[HSE06 on r²SCAN geometries] amorphous multicomponent oxide with In, Ga and Zn cations in a mole ratio of 1:1:2, O atom (bonded to 2 In and 1 Ga; 3.96 Å from the defect) at interstitial H (charge -1; as a hydroxyl; nearest metals Ga at 2.3 Å, Zn at 2.5 Å, Ga at 2.5 Å, Ga at 2.8 Å and Zn at 3.0 Å) (remark: such values missed their lab check; a learned potential made the glass; metals trap two of the electrons, and in HSE06 such forms are almost never as stable as charge +1; includes a lasting rearrangement of the glass): quadrupole coupling C_Q of ¹⁷O = 4.42 MHz
[r²SCAN+rVV10] alpha-cristobalite SiO₂ (101) surface carrying 4.9 × 10¹⁴ single silanols/cm², band of the umbrella of SiH3 bonded to O (mixed with the Si-O stretch of O bonded to Hf and Si; one mode per cell) at the reacting site after the step Hf-O-H* + SiH3(NiPr2) → Hf-O-SiH3* + HNiPr2 (earlier: HfCl4 binds at O-H and loses Cl as HCl, then H2O replaces the grafted group's Cl with OH, releasing HCl (three times)), cell covering 1.6 square nanometres (remark: not checked against measurements; the product may have lower forms): infrared intensity (per cell, field normal to the surface) = 580 km/mol
[r²SCAN+rVV10] OH-terminated amorphous InGaZnO₄ (6.9 OH nm⁻²), band of the O-H stretch of hydrogen-bonded OH bonded to Ga and In (one mode per cell) at the reacting site after the step O-GaMe2* + H2O → O-GaMe(OH)* + CH4 (earlier: GaMe3 binds at O-H and loses Me as CH4), cell covering 1.2 square nanometres (remark: such values missed their lab check in r2SCAN+rVV10; one small patch, and a learned potential made the glass; the product may have lower forms): harmonic wavenumber = 3474 cm-1, harmonic wavenumber with D in place of H = 2533 cm-1
[r2SCAN] rhenium (space group P6₃/mmc), unsupported (0001) film with a thickness of 2.9 nm, made, 13-layer slab (remark: not checked against measurements): excess energy over the bulk crystal (0 K) = 0.174 eV/atom, excess energy per nominal surface area (0 K) = 2.76 J/m²
[r²SCAN ΔSCF] TiN(001)/a-HfO₂/a-SiO₂/TiN(001) with 1.7 nm⁻² of excess O, O atom (bonded to 2 Si at 1.61 to 1.65 Å with an angle of 144°; 2.7 Å from the defect's centre; 4.7 Å into the amorphous SiO2 from the electrode's outer plane) at N on O's site (2.1 Å into the amorphous SiO2 from the electrode's outer plane) in a stack (remark: atoms' shifts narrowly missed their lab check; one small model of the interface; the stack has a lower, rebuilt form; the shift's zero is unsure by a few tenths of an eV; includes this model's interface dipole): core-level O 1s binding-energy shift (relative to the mean line 3 to 5.5 Å from the metal in the amorphous HfO2 without the defect) = 0.77 eV
[RPBE//rev-vdW-DF2] SiH(CH₃)₃* → SiH(CH₃)₂* + CH₃* on Ru(0001) precovered with 11.8 F atoms/nm², 1.02 nm² of surface per periodic cell (remark: only an estimate, as no saddle converged): energy of the transition state relative to the gas-phase reactant = 3.03 eV
[DD-RSH-CAM] zinc-blende cadmium sulphide, Rh substituting for Cd: emission width at 300 K (electron capture at charge +1) = 0.41 eV
[r²SCAN on HSE06 geometries] gallium(III) arsenide, O–Te defect pair (O_As–Te_As), q = +1, S = 1/2, approximately C1 symmetry (remark: this charge is never the stable one): net spin on all the As atoms = 0.31 electrons, net spin on all the Ga atoms = 0.59 electrons, net spin on all the O atoms = 0.09 electrons, net spin on all the Te atoms = 0.01 electrons